Simulation summary

Within r2SCAN, Zn7AuLa2 in P-4m2 is found to have an electrons per atom (filled shells, La 5d) of 2.8, a band centre from the Fermi level (filled shells, La 5d) of -1.94 eV, an electrons per atom (filled shells, La 4f) of 0.2, a band centre from the Fermi level (filled shells, La 4f) of -1.47 eV, an electrons per atom (filled shells, Au 5d) of 9.7 and a band centre from the Fermi level (filled shells, Au 5d) of -4.85 eV.
TiZn6 in R-3m was studied in r2SCAN, where its colour CIELAB (L*) equals 72, its colour CIELAB (a*) equals 6, its colour CIELAB (b*) equals -9 and its colour CIELAB (C*) equals 11.